DFT results

monoclinic PdHf2Si2 (C2/m), (1 0 0) surface, 8.9 Å slab by HSE06 => vacuum work function 4.1 eV
Ti3Ni4 (R-3), Ta substituting for Ti, 1 in 12 by PBEsol => substitutional energy 0.5 eV
tetragonal ordered Sn0.4Si0.6 (I-4m2) by HSE06 => computed maximum gap around the Fermi energy 0.665 eV, computed electronic gap between occupied and empty levels 0.665 eV
tetragonal ZnPd3Mg2 (P4/mmm), (1 1 0) surface, 4.2 Å slab by WC (remark: doubtful: it includes the strain energy of another functional's geometry) => surface energy γ 1.4 J m-2
tetragonal Ti2LaBaO5 (P4/mmm), neutral La_i defect, vs. pure elements, 36 atoms/cell by PET-OMat-S (machine-learned potential) => E_f 7.7 eV
trigonal Ni9Pt2Mn (P-3m1), (0001) surface, 12.4 Å slab by PBEsol+DMFT => largest long-lived d-shell local moment in the paramagnetic state 3.770 μ_B, maximum instantaneous local moment of a d shell 3.882 μ_B
Ni3S2 (R32), (0001) surface, 9.3 Å film by PET-OMat-S (machine-learned potential) => surface energy γ 1.1 J m-2
tetragonal TaTi5Sb2 (P-4m2), neutral Ti_Ta defect, vs. pure elements, 32 atoms/cell by HSE06 (remark: doubtful: it includes the strain energy of another functional's geometry) => E_f -0.3 eV